{"formula": "Cs4Pa3US12", "sg": "Im-3m, no. 229", "xc": "r²SCAN+rVV10", "field gradient Vzz (Cs) [×10²¹ V/m²]": -0.33, "field gradient's asymmetry (Cs)": 0.00, "quadrupole coupling size (Cs) [MHz]": 0.028, "highest NQR line (Cs) [MHz]": 0.006}
{"formula": "NaEuHfNbO6", "sg": "F-43m, no. 216", "xc": "HSE", "theoretical least direct gap [eV]": 1.57}
{"formula": "CrNi3Rh4", "sg": "Pmma, no. 51", "xc": "r²SCAN", "resistivity times mean free path along worst axis [×10⁻¹⁶ Ω m²]": 9.85, "spin polarisation of current [%]": -4}
{"formula": "C3H4CdIN3S", "sg": "P21/c, no. 14", "xc": "r²SCAN+rVV10", "electrons per atom (filled shells, Cd 4d)": 10, "band centre from the valence band top (filled shells, Cd 4d) [eV]": -7.38, "electrons per atom (filled shells, C 2p)": 2.6, "band centre from the valence band top (filled shells, C 2p) [eV]": -5.72, "electrons per atom (filled shells, N 2p)": 3.3, "band centre from the valence band top (filled shells, N 2p) [eV]": -5.27}
{"formula": "ZrNiRhIr", "sg": "Pmmm", "xc": "r²SCAN", "elastic constant (C11) [GPa]": 325, "elastic constant (C12) [GPa]": 165, "elastic constant (C13) [GPa]": 192, "elastic constant (C22) [GPa]": 332, "elastic constant (C23) [GPa]": 151, "elastic constant (C33) [GPa]": 342}
{"formula": "Ca2Ni3Ge", "sg": "P63/mmc, no. 194", "xc": "HSE", "theoretical band gap [eV]": 0.00}
{"formula": "CdIn2Se3S", "sg": "P1, no. 1", "xc": "HSE", "theoretical least direct gap [eV]": 1.98, "theoretical band gap with spin-orbit coupling [eV]": 1.89}
{"formula": "KCo2ScCl8", "sg": "C2/m, no. 12", "xc": "r²SCAN+U+rVV10", "mean electron effective mass [electron masses]": 24.00}